At the ωB97X-D3(BJ) level, the gas-phase TaH3Cl2···BH3 adduct formed prior to ligand exchange to TaH4Cl and BH2Cl (calculated as a singlet) shows a Ta-Cl bond length (bond that breaks during the reaction) of 2.29 angstrom, a Ta–Cl Mayer BO (bond cleaved in the reaction) of 1.16, a B-H bond length (bond that breaks during the reaction) of 1.27 angstrom, a B–H Mayer BO (bond cleaved in the reaction) of 0.63, a Ta–H separation for the bond created by the reaction of 2.01 angstrom and a Mayer bond order of the new Ta–H bond made by the reaction of 0.31.
According to PBEsol ΔSCF on r²SCAN+rVV10 geometries, a surface Ti atom (bonded to 5 N, and to S of the adsorbate; 0.1 Å below the adsorbate-free surface's top heavy atom) beside intact adsorbed SO2 on pristine TiN(100) (adsorbed at a surface density of 0.86 × 10¹⁴ per cm²) (remark: its lab check passed, but had no case like this; its calibration, in a metal, may not carry over) has a Ti 2p3/2 core-level binding energy (CLBE, Fermi-level reference, aligned to one measured peak) of 454.74 eV.
According to HSE06-D3(BJ)//r²SCAN+rVV10 with a ωB97M-V cluster correction, the etch step (*O)SiF3 + ClF3(g) → *OClF2 + SiF4(g) (ClF3 breaking the last Si-O back bond; once the site has reacted with 2 HF) on α-cristobalite SiO2 cut along the (101) plane and hydroxylated to 4.9 Q³ Si–OH groups per nm² (1.63 nm² surface cell) (remark: not checked against measurements) has a reactant adsorption energy (negative if bound) of -0.37 eV, an energy of the separated products relative to the separated reactants of 0.04 eV and an energy of reaction from infinitely separated reactants to surface-bound products prior to desorption of -0.22 eV.
At the DD-r²SCAN level, an O-site vacancy (VO) in alpha-quartz germanium dioxide (P3121, No. 152) (spin magnetic moments of 0 and 1 μB in charge states +2 and +1, respectively) (remark: one charge is never the lowest (negative U); an unsure charge correction; from an extrapolated curve; such values missed their lab check) shows an energy released on relaxing charge state +1 from the equilibrium geometry of charge state +2 to its own of 4.55 eV.
At the hybrid DFT (HSE06) level, interstitial H near the interface of monoclinic HfO2(001) on amorphous SiO2 (0.2 Å into the amorphous SiO2 from interface 2, bonded to 1 O at charge +2, bonded to 1 Hf + 1 Si at charge -1) (remark: one site in one model; a metastable level; includes a wider rearrangement of the stack; its rebonding leaves an atom further out short of a bond; the H stays a proton, with its electrons on the stack's own atoms; this method missed its lab check) shows an E_t − E_V (+1/0, m-HfO2) of 4.71 eV, a (+1/0) charge transition level below the CBM of monoclinic HfO2 of 0.98 eV, an ε(+1/0) − E_VBM, a-SiO2 of 5.32 eV, a trap depth below the conduction band of amorphous SiO2, +1/0 transition of 2.15 eV, an E_t − E_V (0/-1, m-HfO2) of 3.68 eV and a (0/-1) charge transition level below the CBM of monoclinic HfO2 of 2.00 eV.
At the ωB97X-V level, the product complex of the gas-phase abstraction Ru(chd)(CO)3 + O → Ru(cyclo[CH2CHCHCHCHCH])(CO)3 + OH (triplet; chd: 1,3-cyclohexadiene) shows a C-H bond length (bond that breaks during the reaction) of 6.08 angstrom, a C–H Mayer BO (bond cleaved in the reaction) of 0.00, an O–H separation for the bond created by the reaction of 0.96 angstrom and a Mayer bond order of the new O–H bond made by the reaction of 0.97.
According to hybrid DFT (HSE06), a W dopant on a Hf site (WHf) in ordered Hf0.5Zr0.5O2 (Pc, No. 7) (polar orthorhombic phase, Hf and Zr in alternate (001) planes, charge -2, spin 1, about C1 symmetry, nucleus: O with 2 Zr at 2.12 to 2.24 Å, 1 W at 2.18 Å and 1 Hf at 2.24 Å, 2.18 Å from the atom with the most spin) (remark: this charge is never the stable one; the sign means little, as η is near 1) has a C_Q(¹⁷O) of 1.38 MHz and a η_EFG of 0.92.
According to harmonic transition-state theory on RPBE//rev-vdW-DF2, the reaction Hf(CH3O)(MeCp)(CH3)* → Hf(CH3O)(CH3)* + (MeCp)* on Si-terminated HfSi(210) (axes b < c < a) (remark: the barrier may be too low, as DFT didn't follow the whole path; a much lower path may exist) has a base-10 logarithm of the forward reaction rate constant in s⁻¹ at 200 °C of -4.1, a base-10 logarithm of the forward reaction rate constant in s⁻¹ at 300 °C of -1.0, a base-10 logarithm of the forward reaction rate constant in s⁻¹ at 400 °C of 1.2 and a log10 of the reverse rate coefficient in s⁻¹ per surface site at 300 °C, for unit coverages of the reacting species of 7.1.
According to r²SCAN+rVV10, the etch step Cl2(g) → Cl (on a further Ge) + Cl (on a further Ge), with the surface's Ge-Ge and Ge-Ge parted, and Ge-F formed (the first reaction of Cl2 near the Ge-Ge back bond of (*Ge)GeF3; once the site has reacted with 2 F2) on Ge(111) with one F bonded to every outermost Ge atom (1.25 nm² surface cell) (remark: this method missed its lab check on barriers; a ligand bridges two atoms, which the equation doesn't show; an adsorbed atom starts beneath the surface; another bond may react more easily) has a transition-state energy relative to the final state, E_TS − E_FS of 1.87 eV.
At the transition-state theory on r²SCAN+rVV10 level, the reaction CH2CH(CH3)2* → H* + CH2C(CH3)2(g) (β-hydride elimination; the group's β H atom goes to a surface Ge atom that is two bonds from its site) at the two atoms of one dimer (Ge-CH2CH(CH3)2 and Ge-H) on otherwise clean Si(001)-2×1, with its top layer of Ge (2.36 nm² cell) (remark: not checked against measurements; a state with two lone dangling bonds may have a lower, spin-polarized form; the products lie above the transition state) shows a log₁₀ k at 400 °C (barrier crossing, k in s⁻¹) of 4.3, a log₁₀ k at 600 °C (barrier crossing, k in s⁻¹) of 6.4, a log₁₀ k at 800 °C (barrier crossing, k in s⁻¹) of 7.8 and a log₁₀ k at 1000 °C (barrier crossing, k in s⁻¹) of 8.7.
At the DFT (LDA) level, polar orthorhombic (Pca21) Hf0.5Zr0.5O2 with Ce on 12.5% of the cation sites ((111) film at 0% biaxial strain, one quasi-random Hf14Zr14Ce4O64 cell, uniform polarization reversal with the polar and spacer layers swapping roles) (remark: not checked against measurements) shows a switching barrier E_b of 30.1 meV per formula unit, a reaction energy of polarization switching, E_final − E_initial, without dopant rearrangement of 5.1 meV per formula unit and a spontaneous polarization P_s (half the switched charge along c) of 49.4 μC cm⁻².
According to hybrid DFT (HSE06), interstitial C next to interstitial C in 4H-SiC (P63mc) (net spin 1 μB at charge +1 and 0 μB at charge 0) has a mass-weighted lattice relaxation ΔQ between the +1 and 0 charge states of 0.76 amu^½ Å and a maximum atomic displacement between charge states +1 and 0 of 0.08 angstrom.
At the HSE06-D3(BJ)//r²SCAN+rVV10 level, the reaction N-H* + AlH3(NMe3) → N-AlH2(NMe3)* + H2 (first ligand exchange) on β-phase Si3N4(0001) at coverages of 6.0 NH2 nm⁻² and 6.0 NH nm⁻² (1.50 nm² supercell) shows a calculated E_LUMO − E_HOMO of the thin slab before the step (surface states counted) of 4.14 eV, a pre-reaction HOMO level of the slab relative to E_vac of -4.87 eV, a lowest unoccupied orbital energy of the unreacted slab on the vacuum scale of -0.73 eV, a calculated band gap of the thin slab at the transition state (surface states included) of 3.81 eV, a calculated energy gap of the reacted thin slab including surface states once any gaseous product has left of 3.95 eV and an ε_HOMO of the product slab relative to the vacuum level after removal of any volatile product of -4.60 eV.
At the G0W0@ωB97X-D3(BJ)//ωB97X-D3(BJ) level, gaseous InMe2(NH3) (name: amminedimethylindium) (remark: not checked against measurements) shows a binding energy of occupied level 7 counted down from the HOMO, degenerate levels counted once of 13.3 eV, a binding energy of occupied level 8 counted down from the HOMO, degenerate levels counted once of 13.6 eV, a binding energy of occupied level 9 counted down from the HOMO, degenerate levels counted once of 17.9 eV, a binding energy of occupied level 10 counted down from the HOMO, degenerate levels counted once of 20.9 eV, a binding energy of occupied level 11 counted down from the HOMO, degenerate levels counted once of 22.9 eV and a binding energy of occupied level 12 counted down from the HOMO, degenerate levels counted once of 23.0 eV.
At the HSE06+rVV10 on r²SCAN+rVV10 geometries level, Pb single atom on pristine 1H-phase MoSe2 monolayer, free-standing (adsorption site, 81-atom periodic sheet) shows an E_HOMO vs. vacuum level on the side with the atom of -4.60 eV and a LUMO level, with the atom-side vacuum level as zero of -3.73 eV.
At the r²SCAN+rVV10//rev-vdW-DF2 level, hydrogen loss from adsorbed CH2CHCH (CH2CHCH* → CHCHCH* + H*) on the Ni/Si-terminated NiSi(010) slab with bulk axes b < a < c (remark: the same calculation in rev-vdW-DF2 missed its lab check) shows a forward activation barrier from the adsorbed reactant of 1.09 eV.
At the ωB97M-V/SMD//B3LYP-D4 level, the wet-etch step in which aqueous F⁻ breaks the Al-N bond of the AlN cluster model Al(OH)F(H2O)-NHAl(OH)2(H2O) (3 extra explicit H2O, [etchant] = 1 M, incoming ligand coordinates to the metal first) (remark: this method missed its lab check; the change with temperature is unreliable; the metal has fewer neighbors than in many solids, so may react far more easily than its film; the metal may hold too few waters; ωB97M-V's barriers on metals are below measured ones; forms with a further bridge, which can be much lower, were left out) shows a ΔG‡ at 80 °C (maximum rise in G from the reactants or any prior minimum) of 47.0 kJ/mol and a per-bond log10 TST rate (rate in s⁻¹) for 1 M etchant at T = 80 °C of 5.9.
According to LAK on r²SCAN geometries, an O atom (bonded to 1 In and 3 Zn; 3.65 Å from the defect) at an O vacancy holding one H (charge -1; as H on metal; the missing O was bonded to 1 In and 3 Zn; nearest metals Zn at 1.6 Å, Zn at 1.9 Å, In at 2.1 Å, Zn at 2.5 Å and Zn at 3.1 Å) in a-InZnO (In:Zn = 1:5) (remark: such values missed their lab check; a learned potential made the glass; it may ionize in a larger cell; metals trap two of the electrons, and in HSE06 such forms are almost never as stable as charge +1) has a nuclear quadrupole coupling constant C_Q of ¹⁷O of -2.55 MHz.
At the level of a mean-field microkinetic model on RPBE//rev-vdW-DF2 (worse than guessing on published processes), thermal ALD of CuAl on Al/Cu-terminated η2-CuAl(001) (axes b < c < a) from Cu(P(CH3)3)(acac), then AlI3, then H2 (doses: 10 Pa for 2 s then 100 Pa for 10 s then 100 Pa for 10 s, with 5 s purges, acac: acetylacetonate) (remark: this model missed its lab check; growth from the precursor alone may be false; the model has no sink for the precursor's carbon, so any that stays limits growth; saturation is unsure, as dense layers rebuild the surface; etching; that may be false, as this functional puts deposition too far uphill; the amount may depend on the film's assumed reach; etching may be this functional's error) shows a net growth per cycle (GPC) of Al at 400 °C of -7.5 atoms/nm² and a net growth per cycle (GPC) of Cu at 400 °C of -7.5 atoms/nm².
According to DFT (LDA), parallel bilayer GaS at the midpoint of the sliding path from AbbA BccB to AbbA CaaC (P_⊥ = 2 GPa, sites bottom → top, anions uppercase) (remark: not checked against measurements) has an energy or enthalpy relative to AbbA BccB stacking of 30.02 meV per unit cell and a perpendicular distance between facing atomic planes of neighbouring layers of 2.874 angstrom.
At the PBEsol on HSE06 geometries level, Mn on Ga's site next to interstitial N in wurtzite GaN (P63mc) (charge +1, spin 2, about Cs symmetry, nucleus: Ga with 4 N at 1.90 to 2.01 Å, 3.44 Å from the atom with the most spin, mean of 2 alike) (remark: a state with opposed spins is lower; not HSE06's ground state; the isotropic part lacks core polarization) shows a ⁶⁹Ga isotropic hyperfine coupling of 16.2 MHz and a ⁶⁹Ga anisotropic hyperfine parameter b (A∥ = a + 2b) of 5.12 MHz.
According to DFT (r2SCAN), a Zr dopant on a Si site (ZrSi) in TiSi (titanium monosilicide) (Pnma, No. 62) (chemical-potential range limited by precipitation of the pure elements or by vacancies forming spontaneously, without other compounds as competing phases) (remark: not checked against measurements) has a defect formation energy of dissolved Zr, Ti-rich chemical potentials, bulk Zr reference of 2.20 eV and a defect formation energy of dissolved Zr, Si-rich chemical potentials, bulk Zr reference of 3.81 eV.
According to r²SCAN-D4/SMD//B3LYP-D4, the aqueous reaction H2O + H16Ge10 (SMILES [GeH2]1[GeH]2[GeH2][GeH]3[GeH2][GeH]1[GeH2][GeH]([GeH2]2)[GeH2]3) → H18Ge10O (SMILES [OH][GeH2][GeH]1[GeH2][GeH]2[GeH2][GeH2][GeH2][GeH]([GeH2]1)[GeH2]2) (1 molar in pure water, molecules treated as undissociated, explicit solvent omitted) (remark: checked against only a few measurements) has a reaction free energy at 25 °C of 50.4 kJ/mol.
At the ωB97X-D3(BJ) level, an intermediate of the gas-phase ligand exchange Rh(EtCp)(CO)2 + Al(CH3)3 → Rh(CH3)(CO)2 + Al(EtCp)(CH3)2 (2S+1 = 1, both reactant-side and product-side bonds present) shows an Al–C separation for the bond created by the reaction of 2.13 angstrom and a Mayer bond order of the new Al–C bond made by the reaction of 0.79.
According to RPBE//rev-vdW-DF2, the reaction SiH2Cl2* → SiHCl2* + H* on Si-terminated tetragonal WSi2(112) precovered with 9.6 CO per nm² (1.24 nm² cell) (remark: the layer has a lower arrangement that the search missed; the surface itself rearranges; counts from the reactant's rearranged layer; the top may be too high, as its layer is in a higher form than the reactant's; the search may have missed a lower arrangement of the layer; may include a further rebuilding of the surface; the layer is metastable; only an estimate, as no saddle converged) has a transition-state energy relative to the gas-phase reactant of 2.67 eV.
At the HSE06 on r²SCAN geometries level, an O atom (bonded to 1 Ga and 3 Zn; 2.91 Å from the defect) at interstitial H (charge -1; as H on metal; nearest metals Zn at 1.7 Å, Zn at 1.8 Å, Zn at 1.9 Å, Zn at 2.6 Å and Zn at 3.3 Å) in a-GaZnO (Ga:Zn = 1:2) (remark: such values missed their lab check; a learned potential made the glass; usually not the lowest form at this charge) shows a nuclear quadrupole coupling constant C_Q of ¹⁷O of -2.80 MHz.
At the r²SCAN on HSE06 geometries level, the C-C pair (CN–CN) in AlN (aluminum nitride) (charge -1, spin 1/2, about Cs symmetry, nucleus: Al with 3 N at 1.90 to 1.91 Å and 1 C at 1.96 Å, 4.71 Å from the atom with the most spin) shows an atomic spin population (Voronoi partitioning) of 0.049 electrons.
According to r²SCAN-D4 on a saddle from the learned potential OrbMol-v2, the vapor-phase oxidative addition (OA) step MoI4 + Si2H6 → Mo(SiH3)2I4 (remark: not checked against measurements; DFT didn't confirm this saddle) has an electronic energy of the transition state for step 2 of 2 on the singlet pathway relative to the separated reactants of 92.0 kJ/mol.
At the harmonic transition-state theory on rev-vdW-DF2 level, the elementary reaction TiI4(ads) + SiCl3(ads) → TiI3(ads) + SiCl3I(ads) on the Si-terminated (021) surface of C49-TiSi2 in the a < c < b setting (remark: this method missed its lab check on barriers; the surface itself rearranges; the barrier may be too low, as DFT didn't follow the whole path) shows a log10 of the forward rate constant in s⁻¹ at 200 °C, per site at unit coverages of -2.9, a log10 of the forward rate constant in s⁻¹ at 300 °C, per site at unit coverages of -0.1, a log10 of the forward rate constant in s⁻¹ at 400 °C, per site at unit coverages of 1.8 and a log10 of the reverse rate coefficient in s⁻¹ per surface site at 300 °C, for unit coverages of the reacting species of 6.6.
At the ωB97M-V//r²SCAN+rVV10 level, the reaction W(CO)6 → W(CO)5* + CO (neutral ligand's displacement) on hydroxylated m-HfO2(-111), OH_t = 2.3 nm⁻² and OH_br = 2.3 nm⁻² (t = terminal, br = bridging) (1.31 nm² surface cell) (remark: not checked against measurements; the barrier may be largely the molecule's release from another site) shows a ΔE_TS with reactants at infinite separation as reference of 0.52 eV and a reverse activation barrier measured from the adsorbed final state of 1.02 eV.
According to r²SCAN on HSE06 geometries, substitutional Tc (TcC) in C (carbon) (Fd-3m, No. 227) (charge 0, spin 1/2, about D2d symmetry, nucleus: C with 4 C at 1.54 to 1.56 Å, 2.96 Å from the atom with the most spin, mean of 8 alike) (remark: in a test radical the isotropic part was over 25% off the all-electron value) has an isotropic ¹³C hyperfine coupling constant of -1.55 MHz and an axial component b of the carbon-13 hyperfine tensor (A∥ = a + 2b) of 0.66 MHz.
According to TASK on r²SCAN geometries, rutile GeO2 (P42/mnm) with Mo on 2.08% of the Ge sites (7.5×10²⁰ cm⁻³) (periodic array of neutral dopants, at the undoped r2SCAN lattice, no spin-orbit coupling) (remark: not checked against measurements) has a calculated mean energy of the second-lowest spin-majority Mo d level within the gap, measured from the valence-band maximum of 2.25 eV, a calculated bottom of the second-lowest majority-spin Mo d level in the gap (above the valence band edge) of 2.25 eV, a calculated top of the second-lowest majority-spin Mo d level in the gap (above the valence band edge) of 2.26 eV, a filling of the second-lowest spin-majority Mo d state in the bandgap of 100 % and a share on Mo of the second-lowest majority-spin Mo d level in the gap of 71 %.